DFT results

Within r2SCAN+rVV10, UPa2Cs3As6 (C2/m, monoclinic) is found to have a ΔE_hull of 23 meV per atom, an atomization energy per atom of 4.30 eV/atom, a volumetric mass density of 6.55 g/cm³ and a spin-orbit-corrected formation energy per atom of -0.950 eV/atom. Bi2Co2NbSc (Pmn21, orthorhombic) was studied in r2SCAN, where its EFG V_zz (Sc) equals 0.95 ×10²¹ V/m², its η of the EFG at Sc equals 0.03, its magnitude of the Sc quadrupole coupling constant equals 5.06 MHz, its highest NQR transition frequency for Sc equals 1.08 MHz, its EFG V_zz (Nb) equals -1.18 ×10²¹ V/m² and its η of the EFG at Nb equals 0.45. InSr3O (P63/mmc, hexagonal) was studied in HSE06, where its calculated bandgap energy equals 0.00 eV. CoHo2BaO5 (Pnma, orthorhombic) was studied in r2SCAN+U, where its average electron effective mass equals 5.50 m₀. Sn2InPt2 (P63/mmc, hexagonal) was studied in r2SCAN, where its Pt 5d partial density of states at the Fermi level per eV per Pt atom equals 0.22, its In 5s partial density of states at the Fermi level per eV per In atom equals 0.051, its In 5p partial density of states at the Fermi level per eV per In atom equals 0.29, its Sn 5s partial density of states at the Fermi level per eV per Sn atom equals 0.079 and its Sn 5p partial density of states at the Fermi level per eV per Sn atom equals 0.32. Within r2SCAN, PtLa2P2 (P63/mmc, hexagonal) is found to have a La 5d partial density of states at the Fermi level per eV per La atom of 0.34, a La 4f partial density of states at the Fermi level per eV per La atom of 0.026, a Pt 5d partial density of states at the Fermi level per eV per Pt atom of 0.12 and a P 3p partial density of states at the Fermi level per eV per P atom of 0.085. Cu5O12As2 (P-1, triclinic) was studied in r2SCAN, where its ⟨q_Bader⟩(Cu) equals 1.37 e, its ⟨q_Bader⟩(As) equals 2.79 e and its ⟨q_Bader⟩(O) equals -1.04 e. Within r2SCAN, In3AuSc4 (P4/mmm, tetragonal) is found to have a first-neighbor distance r(Sc–Au) of 2.91 Å and a first-neighbor distance r(Sc–In) of 3.12 Å. Within r2SCAN, InPt4Gd (F-43m, cubic) is found to have a calculated band gap including spin-orbit coupling of 0.00 eV. Within r2SCAN+rVV10, Np2ScNa3Se6 (C2/m, monoclinic) is found to have a 3d-projected electron count per Sc site in the occupied bands of 1.6, a 6d-projected electron count per Np site in the occupied bands of 2.0, a 5f-projected electron count per Np site in the occupied bands of 4.2, a neptunium 5f band centre (filled states only, valence band top at zero) of -0.87 eV, a 4p-projected electron count per Se site in the occupied bands of 4.8 and a selenium 4p band centre (filled states only, valence band top at zero) of -3.15 eV. Bi14WO24 (P1) was studied in r2SCAN shifted to the HSE06 gap, where its index of refraction at 589 nm along a principal axis tilted 16° from b equals 2.35, its refractive index n at 7° from [100] (λ = 589 nm) equals 2.35 and its refractive index n for 589 nm light polarised at 22° to the c axis equals 2.36. Within r2SCAN, V4C3 (R-3m) is found to have an electronic density of states at the Fermi level N(E_F) of 0.42 per eV per atom. Within r2SCAN+U, NiCuAgF6 (P-31c, trigonal) is found to have an electron density-of-states effective mass of 9.8 m₀, a conduction band effective density of states N_c at 300 K of 7.7e+20 cm⁻³, an E(next same-spin CB) − E(lowest CB) of 0.11 eV, a hole effective mass of 5.3 m₀, a hole DOS effective mass of 13 m₀ and a valence-band effective DOS at 300 K of 1.2e+21 cm⁻³. Nb2Ti2Cu3O12 (C2/m, monoclinic) was studied in r2SCAN, where its band-gap shift per unit pressure equals -2.5 meV/GPa, its calculated ∂E_g/∂(ln V) equals 0.58 eV, its calculated slope of the minimum direct gap vs. ln(V/V_0) equals 0.62 eV, its logarithmic derivative of the magnetic moment with respect to volume equals 0.25 and its bulk modulus (K) equals 229 GPa. AuCu6Ge2 (Immm, orthorhombic) was studied in r2SCAN, where its unscreened plasma energy of the conduction electrons equals 5.55 eV, its minimum unscreened plasma energy over polarizations equals 5.13 eV, its lowest volume plasmon energy E_p equals 13.47 eV, its plasmonic quality factor −ε_1/ε_2 at 633 nm equals 0.50, its α_s (opaque sample) equals 33 % and its luminous transmittance of a 10 nm thick film equals 23 %. MoSrO4 (P21/c, monoclinic) was studied in r2SCAN, where its mean Bader atomic volume of strontium equals 16.8 Å3, its mean Bader atomic volume of molybdenum equals 10.9 Å3 and its mean Bader atomic volume of oxygen equals 16.4 Å3. Within r2SCAN, In3Rh2Nb3 (P-62m, hexagonal) is found to have a rigidity modulus of 69.3 GPa, an E of 182 GPa, a Poisson coefficient of 0.31, a volumetric mass density of 9.45 g/cm³, a bulk modulus (K) of 160 GPa and an elastic anisotropy (universal index) of 0.14. Within r2SCAN shifted to the HSE06 gap, TiSrBaO4 (I4mm, tetragonal) is found to have a refractive index perpendicular to the c axis at 589 nm of 2.13 and a refractive index n_c at 589 nm of 2.18. PtRhHfMg (F-43m, cubic) was studied in r2SCAN, where its optical reflectivity R at 450 nm equals 37 %, its optical reflectivity R at 550 nm equals 34 %, its optical reflectivity R at 633 nm equals 49 % and its optical reflectivity R at 650 nm equals 54 %. Within r2SCAN+rVV10 shifted to the HSE06 gap, NpScK2Se4 (P2/m, monoclinic) is found to have a long-wavelength limit of the optical refractive index n_∞ of 2.47, a clamped-ion dielectric permittivity ε(∞) of 6.08, a RI at 589 nm of 2.89, a long-wavelength refractive-index anisotropy of 0.413, an optical birefringence at 589 nm of 0.836 and an E_onset (direct absorption, α = 1/μm) of 1.29 eV. CoNb2Zr (P21/m, monoclinic) was studied in r2SCAN, where its ⟨q_Bader⟩(Zr) equals 1.15 e, its ⟨q_Bader⟩(Nb) equals 0.18 e and its ⟨q_Bader⟩(Co) equals -1.50 e. Within r2SCAN+U, FeMnLa2O6 (C2/m, monoclinic) is found to have a mean atomic volume of 12.2 A^3/atom. C12H16O2 (P21/c, monoclinic) was studied in r2SCAN+rVV10 shifted to the HSE06 gap, where its long-wavelength limit of the optical refractive index n_∞ equals 1.65, its clamped-ion dielectric permittivity ε(∞) equals 2.71, its RI at 589 nm equals 1.66, its long-wavelength refractive-index anisotropy equals 0.038, its optical birefringence at 589 nm equals 0.040 and its Abbe's number equals 58. Hf4VIn3 (P4/mmm) was studied in r2SCAN, where its formation energy from the elements equals -0.17 eV/atom.